{"formula": "Ge(111) surface with each topmost Ge atom bonded to one F atom", "case": "etch step (*Ge)2GeF2 + H2O(g) → (*Ge)GeF2(OH) + *GeH (H2O breaking the Ge-Ge back bond; once the site has reacted with 1 F2), lateral cell size: 1.25 nm²", "xc": "r2SCAN+rVV10", "remark": "this method missed its lab check on barriers; an adsorbed atom starts beneath the surface", "reaction barrier measured from the adsorbed initial state [eV]": 1.22, "ΔE‡ measured from the separated reactants [eV]": 0.57, "reverse barrier [eV]": 0.43}
{"formula": "β-Si3N4(0001) with 6.0 NH2 and 6.0 NH per nm²", "case": "etch step (*N)2(*NH)SiF + HF(g) + H2O(g) → (*N)2SiF2···*NH2 + H2O(g) (HF adding across the Si-N back bond (to *NH), with H2O as the proton's relay; biaxially strained by +4%), 1.62 nm² cell", "xc": "HSE06-D3(BJ)//r2SCAN+rVV10 with a CCSD(T) cluster correction", "remark": "r2SCAN+rVV10 missed its lab check on barriers; the saddle covers only part of the step", "reaction barrier measured from the adsorbed initial state [eV]": 1.59, "overall energy barrier (largest increase from any state to a subsequent one, including desorption) [eV]": 1.59}
{"formula": "OH-terminated α-cristobalite SiO2(101) with 4.9 OH nm⁻² as single silanols", "case": "reaction O-Ti(OEt)3* + H → O-Ti(OEt)2* + EtOH (ligand's removal by a hydrogen atom; following O-H* + Ti(OEt)4 → O-Ti(OEt)3* + EtOH; the grafted Ti is bonded to one O of the surface), computational cell spanning 1.63 nm^2", "xc": "RPBE//r2SCAN+rVV10", "remark": "not checked against measurements", "ΔE‡ relative to the adsorbed reactants [eV]": 0.19, "E(TS) − E(separated reactants) [eV]": 0.34, "reverse barrier height measured from the adsorbed product state [eV]": 0.93, "overall energy barrier including desorption (largest rise from any state to a subsequent one) [eV]": 0.34}
{"formula": "otherwise unpassivated Si(001)-(2×1)", "case": "reaction SiH2* → Si* + H2(g) (elimination from an adsorbed fragment; the group's H leaves with one of its own H atoms) bridging the two atoms of one dimer (Si and Si), 2.36 nm² simulation cell", "xc": "RPBE//r2SCAN+rVV10", "remark": "not checked against measurements; a higher saddle may lie on the way", "activation barrier, largest rise from a minimum to a saddle [eV]": 1.59, "backward barrier, largest climb from a minimum to a saddle [eV]": 0.25}